Calculated properties

pyrite PtN2 / DFT-HSE06 / theoretical min. direct gap: 2.913 eV
Sn2Mg3Se5 in R-3m, at the lattice parameters of Mg3Zn2Se5 / DFT-HSE06 / theoretical min. direct gap: 0.838 eV
Mg3Te2S in Cc, -0.75% equibiaxial strain in (001) / M05-2X / theoretical min. direct gap: 5.272 eV
CsBrF2 in Pnnm, +1% biaxial strain in the (010) plane / evGW0@r²SCAN / theoretical min. direct gap: 8.279 eV
MgHgGe2As4 in I-4, -2.4% uniaxial strain along [001] / SCAN (remark: doubtful: the gap is so narrow that the bands may be crossed or inverted) / theoretical min. direct gap: 0.069 eV
MgSr2Sb2 in Cmc2_1 / DD-r²SCANH / theoretical min. direct gap: 1.994 eV
Zn2SnCdTe4 in I-4, -1.5% uniaxial strain parallel to [001] / GW (G0W0 from HSE06) / theoretical min. direct gap: 2.063 eV
BiSc2LiO6 in R3, 8 GPa / DFT-HSE06 / theoretical min. direct gap: 3.955 eV
hexagonal BaBr2 in P-62m, +1.5% uniaxial strain parallel to [1-100] / DFT-PBEsol / theoretical min. direct gap: 3.632 eV
hexagonal CrSi2, -0.5% equibiaxial strain in (0001) / WC / theoretical min. direct gap: 0.562 eV [observed: unstrained CrSi2 (P6222): smallest direct gap = 0.67 eV (optical absorption)]
Zn2CdMg2O5 in R-3m, -0.75% uniaxial strain parallel to [1-100] / DFT-HSE06 / theoretical min. direct gap: 3.165 eV
Ga5InSe5S in Cm, 2 GPa / MS-B86bl / theoretical min. direct gap: 1.210 eV